We ran PET-MAD-S 1.6 (machine-learned potential) on orthorhombic tungsten titanium vanadium sulfide (WTi2VS8) (space group Cmm2) (+3.6% biaxial strain in the (001) plane, other dimensions held) and found that its energy relative to the unstrained cell is 31.92 meV/atom and its mean in-plane stress, positive in tension is 6.941 GPa.
Experimentally, unstrained TaN (ε, hexagonal, P-62m) has a band gap of 0 eV (a metal, no gap). When ε-tantalum(III) nitride (space group P-62m) (-1.5% biaxial strain in the (10-10) plane) is calculated with GGA-PBEsol, the calculated band gap is 0.0 eV.
We ran GGA-PBE on corundum-type diindium trioxide (space group R-3c) (-2% biaxial strain in the (0001) plane) and found that its energy relative to the unstrained cell is 10.19 meV/atom and its mean in-plane stress, positive in tension is -6.020 GPa.
We ran LAK on orthorhombic molybdenum tungsten oxide (MoWO5) (space group Cmmm) and found that its density of states within about 0.4 eV of the Fermi level is 0.355 states/eV per atom.
When trigonal ordered In0.5Ga0.5Bi (space group P3m1) is calculated with PET-OMat-S (machine-learned potential), the formation energy is 0.1 eV per atom.
We ran vdW-DF-cx on cubic lead strontium ruthenium oxide (PbSrRu2O6) (space group Fm-3m) (remark: doubtful: it includes the strain energy of another functional's geometry) and found that its formation energy is -1.5 eV per atom.
We ran PBE0@PBE on ZrSnS4 (space group I-4) and found that its calculated smallest direct gap is 3.354 eV.
When cubic sodium lanthanum zirconium oxide (NaLaZr2O6) (space group Fm-3m) is calculated with MACE-MPA-0 (machine-learned potential), the energy relative to the Imm2 structure is 134.7 meV/atom.
When tetragonal aluminum scandium tantalum oxide (AlScTa2O8) (space group I-4) is calculated with GGA-PBE (remark: doubtful), the hole mass (harmonic mean over directions) is 1.488 m_e.
We ran r²SCAN on rhombohedral cobalt iron vanadium oxide (Co3Fe2VO8) (space group R-3m) and found that its net magnetic moment is 0.1 μB per atom.
We ran r²SCAN on orthorhombic Cd5Hg2SeTe6 (space group Imm2) (+3% biaxial strain in the (001) plane) and found that its energy relative to the unstrained cell is 7.086 meV/atom and its mean in-plane stress, positive in tension is 1.075 GPa.
When cubic O6Pb2SiTi (space group Fm-3m) is calculated with GGA-PBEsol, the volume is 11 Å³ per atom.
We ran TPSS on cubic aluminium antimonide (space group Pa-3) and found that its energy relative to the zinc blende structure is 96.48 meV/atom.
When Zn2SeTe (space group Pm) (-2.25% biaxial strain in the (001) plane) is calculated with GGA-PBEsol, the mean electron effective mass is 0.09 electron masses.
We ran GGA-PBEsol on orthorhombic ordered Sc0.8Al0.2N (space group Immm) (+2.4% biaxial strain in the (010) plane) and found that its longest distance from N to its first shell of neighbours is 2.298 Å and its strain normal to the (010) plane is -1.326 %.
We ran PBE+U on CuMnZr2F11 (space group C2/m) and found that its largest spin moment on one atom is 4.690 μB.
We ran rev-vdW-DF2 on orthorhombic AlB5N6 (space group Amm2) (at 4.5 GPa) and found that its lattice constant a is 6.068 Å, its lattice constant b is 2.580 Å, its lattice constant c is 13.71 Å, its density is 2.554 g/cm³, its mean distance to the nearest neighbour is 1.470 Å and its shortest distance from N to its first shell of neighbours is 1.372 Å.
We ran AM05 on cubic B3GaP4 (space group P-43m) and found that its volume is 14 Å³ per atom.
When monoclinic HLaO2 (space group P21/m) is calculated with GGA-PBEsol, the mean electron effective mass is 0.53 electron masses.
We ran GFN1-xTB (tight binding) on trigonal CGe2 (space group P3m1) and found that its volume is 16 Å³ per atom.
When YSc3Ga2N6 (space group Pmm2) is calculated with GGA-PBE, the hole mass (harmonic mean over directions) is 0.446 m_e.
We ran PET-OMat-S (machine-learned potential) on W3MoO12 (space group P4/mmm) (-2% biaxial strain in the (110) plane) and found that its energy relative to the unstrained cell is 15.43 meV/atom and its mean in-plane stress, positive in tension is -8.756 GPa.
Experiment gives Si0.5Ge0.5 (alloy, amorphous) an optical gap of 1.45 eV (film, hydrogenated a-Si,Ge:H, about 50 at.% Ge, glow discharge, Tauc plot). We ran HSE06 on zinc-blende SiGe (space group F-43m) and found that its calculated band gap is 1.1 eV.
We ran SevenNet-0 (machine-learned potential) on orthorhombic iron cobalt fluoride (FeCoF4) (space group Cmmm) (-2.4% uniaxial strain along [010]) and found that its volume is 12 Å³ per atom.